Simulation summary

compound  space group  system  functional  result
rhombohedral In$_2$Al$_3$As$_2$Sb$_3$  No. 160  at the lattice parameters of In$_2$Ga$_3$As$_2$Sb$_3$  DFT-r2SCAN  mean distance to the nearest neighbour 2.604 Å; mean distance from the Al site to its 4 nearest neighbours 2.626 Å
cubic Y$_2$Pt$_6$B  No. 225  at the lattice parameters of Y$_2$Ni$_6$B  DFT-r2SCAN  mean distance to the nearest neighbour 2.173 Å; mean distance from the Pt site to its first shell of neighbours 2.008 Å
orthorhombic GeS  Pnma  +1.6% uniaxial strain along [001], other dimensions held  r2SCAN+rVV10  mean distance to the nearest neighbour 2.425 Å; shortest distance from S to its first shell of neighbours 2.425 Å; longest distance from S to its first shell of neighbours 2.440 Å
RuNiCu  P4mm  on the lattice of CoNiCu  DFT-r2SCAN  mean distance to the nearest neighbour 2.427 Å; mean distance from the Ru site to its 12 nearest neighbours 2.529 Å
orthorhombic TiSnGe2O8  Imm2  fixed HfSnGe2O8 cell  DFT-r2SCAN  mean distance to the nearest neighbour 1.930 Å; mean distance from the Ti site to its 6 nearest neighbours 1.994 Å
orthorhombic ordered Hf$_{1.5}$Ti$_{0.5}$Sn  No. 42  -  DFT-PBEsol  mean distance to the nearest neighbour 2.806 Å; lattice constant a 5.548 Å; lattice constant b 9.359 Å; lattice constant c 9.668 Å; mean distance from the Sn site to its 10 nearest neighbours 2.891 Å
rhombohedral ordered Ba$_{0.8}$Ca$_{0.2}$Se  No. 166  [0001]–[1$\bar{1}$00] shear strain: +1.12%  DFT-PBEsol  mean distance to the nearest neighbour 3.173 Å; shortest distance from Se to its first shell of neighbours 3.030 Å; longest distance from Se to its first shell of neighbours 3.260 Å
cubic WRu$_2$Li  No. 225  at the lattice parameters of WRu$_2$Zn  DFT-r2SCAN  mean distance to the nearest neighbour 2.632 Å; mean distance from the Li site to its 8 nearest neighbours 2.632 Å
rhombohedral Pb$_2$Zn$_3$Se$_3$Te$_2$  No. 160  at the lattice parameters of Cd$_2$Zn$_3$Se$_3$Te$_2$  DFT-HSE06  mean distance to the nearest neighbour 2.541 Å; mean distance from the Pb site to its 4 nearest neighbours 2.897 Å
CdSnO3  Cmcm  on the lattice of SrSnO3  DFT-HSE06  mean distance to the nearest neighbour 2.146 Å; mean distance from the Cd site to its 8 nearest neighbours 2.568 Å
orthorhombic Sr$_2$Pd$_2$Ag  No. 71  [010]–[100] shear strain: +0.75%  DFT-r2SCAN  mean distance to the nearest neighbour 2.908 Å; shortest distance from Ag to its first shell of neighbours 2.776 Å; longest distance from Ag to its first shell of neighbours 2.787 Å
tetragonal CdGa$_2$GeAs$_4$  No. 121  at the lattice parameters of CdGa$_2$SnAs$_4$  DFT-r2SCAN  mean distance to the nearest neighbour 2.518 Å; mean distance from the Ge site to its 4 nearest neighbours 2.488 Å
Sc2InAlN4  C2/m  -2.4% uniaxial strain along [100], other dimensions held  DFT-r2SCAN  mean distance to the nearest neighbour 2.151 Å; shortest distance from Sc to its first shell of neighbours 2.159 Å; longest distance from Sc to its first shell of neighbours 2.317 Å
tetragonal La$_2$Sc$_2$Sn$_2$N  No. 139  at the lattice parameters of La$_2$Sc$_2$Ge$_2$N  DFT-r2SCAN  mean distance to the nearest neighbour 2.567 Å; mean distance from the Sn site to its 9 nearest neighbours 3.112 Å
tetragonal ZnInAlS$_4$  No. 82  +3% equibiaxial strain in (100), other strain components zero  DFT-r2SCAN  mean distance to the nearest neighbour 2.323 Å; shortest distance from Zn to its first shell of neighbours 2.375 Å; longest distance from Zn to its first shell of neighbours 2.376 Å
In3Al2As5  R3m  on the lattice of In3Al2P5  DFT-r2SCAN  mean distance to the nearest neighbour 2.457 Å; mean distance from the As site to its 4 nearest neighbours 2.486 Å
trigonal ordered In$_{0.5}$Ga$_{0.5}$Te  No. 156  +2.4% equibiaxial strain in (0001), other strain components zero  r2SCAN+D3(BJ)  mean distance to the nearest neighbour 2.704 Å; shortest distance from Te to its first shell of neighbours 2.739 Å; longest distance from Te to its first shell of neighbours 2.839 Å
monoclinic V$_2$Al$_3$  No. 12  uniaxial ε_[001] = +2%, ε$_⊥$ = 0  DFT-r2SCAN  mean distance to the nearest neighbour 2.608 Å; shortest distance from V to its first shell of neighbours 2.506 Å; longest distance from V to its first shell of neighbours 2.760 Å
rhombohedral lanthanum fluoride selenide (LaSeF)  No. 166  at the lattice parameters of LaSF  DFT-r2SCAN  mean distance to the nearest neighbour 2.689 Å; mean distance from the Se site to its 4 nearest neighbours 2.900 Å
PdAg5  Cmmm  +2.4% biaxial strain in the (100) plane, other dimensions held  DFT-r2SCAN  mean distance to the nearest neighbour 2.892 Å; shortest distance from Pd to its first shell of neighbours 2.896 Å; longest distance from Pd to its first shell of neighbours 2.921 Å
B1 cadmium sulfide  -  uniaxial ε_[001] = +4.5%, ε$_⊥$ = 0  DFT-HSE06  mean distance to the nearest neighbour 2.727 Å; shortest distance from S to its first shell of neighbours 2.727 Å; longest distance from S to its first shell of neighbours 2.849 Å
cubic LiTiRhGe  No. 216  at the lattice parameters of LiHfRhGe  DFT-r2SCAN  mean distance to the nearest neighbour 2.676 Å; mean distance from the Ti site to its 8 nearest neighbours 2.676 Å
rhombohedral ordered Ga$_{0.5}$Al$_{0.5}$N  No. 166  uniaxial ε_[11$\bar{2}$0] = +2.4%, ε$_⊥$ = 0  DFT-r2SCAN  mean distance to the nearest neighbour 2.051 Å; shortest distance from N to its first shell of neighbours 2.035 Å; longest distance from N to its first shell of neighbours 2.120 Å
CsRbScInO4  P2/m  on the lattice of CsRbTlInO4  DFT-r2SCAN  mean distance to the nearest neighbour 2.418 Å; mean distance from the Sc site to its 6 nearest neighbours 2.233 Å